DFT results

With r²SCAN, we obtain for Ir1 Ni1 Ru1 Ta1 (Pmmm, no. 47) a R(450 nm) of 65 %, a R(550 nm) of 60 %, a R(633 nm) of 59 % and a R(650 nm) of 59 %.
With r²SCAN, we obtain for Au2 Ba1 In1 (R-3m, no. 166) a R(450 nm) of 38 %, a R(550 nm) of 51 %, a R(633 nm) of 62 % and a R(650 nm) of 63 %.
Calculations on O2 Sb2 Sc3 (C2/m, no. 12) with r²SCAN yield a R(450 nm) of 42 %, a R(550 nm) of 39 %, a R(633 nm) of 40 % and a R(650 nm) of 40 %.
Calculations on Au1 Ba2 Pd4 Sb3 (P-4m2, no. 115) with r²SCAN yield a R(450 nm) of 32 %, a R(550 nm) of 45 %, a R(633 nm) of 49 % and a R(650 nm) of 49 %.
Calculations on Cu3 La3 Pt1 (Imm2, no. 44) with r²SCAN yield a R(450 nm) of 48 %, a R(550 nm) of 47 %, a R(633 nm) of 56 % and a R(650 nm) of 58 %.
Calculations on YCu2Au4Al (R-3m) with r²SCAN yield a R(450 nm) of 53 %, a R(550 nm) of 60 %, a R(633 nm) of 76 % and a R(650 nm) of 77 %.
Calculations on Ag4 In3 Sc2 (P-3m1, no. 164) with r²SCAN yield a R(450 nm) of 52 %, a R(550 nm) of 56 %, a R(633 nm) of 56 % and a R(650 nm) of 57 %.
With r²SCAN, we obtain for Al1 B2 Y2 (Cmmm, no. 65) a R(450 nm) of 47 %, a R(550 nm) of 45 %, a R(633 nm) of 43 % and a R(650 nm) of 42 %.
Calculations on Be6 Rh5 Zn1 (Immm, no. 71) with r²SCAN yield a R(450 nm) of 52 %, a R(550 nm) of 51 %, a R(633 nm) of 51 % and a R(650 nm) of 51 %.
Calculations on Mg5 Pt4 Zn4 (I4/m, no. 87) with r²SCAN yield a R(450 nm) of 63 %, a R(550 nm) of 66 %, a R(633 nm) of 72 % and a R(650 nm) of 73 %.
With r²SCAN, we obtain for Ba2CaPtO6 (Fm-3m) a R(450 nm) of 7 %, a R(550 nm) of 7 %, a R(633 nm) of 16 % and a R(650 nm) of 20 %.
Calculations on Mg9In2Sn (P4/mmm) with r²SCAN yield a R(450 nm) of 79 %, a R(550 nm) of 79 %, a R(633 nm) of 79 % and a R(650 nm) of 79 %.
With r²SCAN, we obtain for Cu3 Ga2 Sr1 (P6/mmm, no. 191) a R(450 nm) of 56 %, a R(550 nm) of 56 %, a R(633 nm) of 64 % and a R(650 nm) of 64 %.
With r²SCAN+rVV10, we obtain for Ba2ZnBi3 (Pmm2) a R(450 nm) of 47 %, a R(550 nm) of 47 %, a R(633 nm) of 45 % and a R(650 nm) of 45 %.
With r²SCAN, we obtain for Ba1 Ir1 Ru1 Si2 (I-4m2, no. 119) a R(450 nm) of 37 %, a R(550 nm) of 40 %, a R(633 nm) of 41 % and a R(650 nm) of 42 %.
Calculations on Ge6 Os7 Sc4 (Im-3m, no. 229) with r²SCAN yield a R(450 nm) of 49 %, a R(550 nm) of 46 %, a R(633 nm) of 49 % and a R(650 nm) of 49 %.
Calculations on Cu1 Ni2 Sc6 (Immm, no. 71) with r²SCAN yield a R(450 nm) of 49 %, a R(550 nm) of 54 %, a R(633 nm) of 55 % and a R(650 nm) of 55 %.
Calculations on Ca2 Ni6 P5 (I4/mmm, no. 139) with r²SCAN yield a R(450 nm) of 37 %, a R(550 nm) of 43 %, a R(633 nm) of 41 % and a R(650 nm) of 41 %.
Calculations on Cu4 Ga2 Li3 (P-3m1, no. 164) with r²SCAN yield a R(450 nm) of 55 %, a R(550 nm) of 87 %, a R(633 nm) of 90 % and a R(650 nm) of 91 %.
Calculations on As3 P1 S2 Y6 (C2/m, no. 12) with r²SCAN yield a R(450 nm) of 31 %, a R(550 nm) of 25 %, a R(633 nm) of 23 % and a R(650 nm) of 22 %.
Calculations on TaAl7 (Fm-3m) with r²SCAN yield a R(450 nm) of 62 %, a R(550 nm) of 66 %, a R(633 nm) of 75 % and a R(650 nm) of 76 %.
Calculations on As1 Ca1 Co2 P1 (I4mm, no. 107) with r²SCAN yield a R(450 nm) of 36 %, a R(550 nm) of 46 %, a R(633 nm) of 50 % and a R(650 nm) of 50 %.
Calculations on Ni2 Sr1 Zn2 (I4/mmm, no. 139) with r²SCAN yield a R(450 nm) of 60 %, a R(550 nm) of 58 %, a R(633 nm) of 62 % and a R(650 nm) of 62 %.
With r²SCAN, we obtain for C5 Sc1 Ta5 (C2/m, no. 12) a R(450 nm) of 47 %, a R(550 nm) of 48 %, a R(633 nm) of 46 % and a R(650 nm) of 46 %.